DFT results

| crystal | case | functional | remark | result |
|---|---|---|---|---|
| H⁻ production by DEA to gas-phase C$_{2}$H$_{4}$ with C$_{2}$H$_{3}$ as the neutral fragment | parent molecule: ethylene | ωB97M-V//ωB97X-D3(BJ) | not checked against measurements | thermochemical threshold energy at 0 K 3.94 eV |
| dissociation of adsorbed BI$_{3}$ into adsorbed BI$_{2}$ and I on B-precovered Mo(110) (23.2 B atoms per nm²) | 1.12 nm² cell | rev-vdW-DF2 | not checked against measurements; an adsorbed state may be short-lived | reaction energy (each species adsorbed separately) -0.66 eV |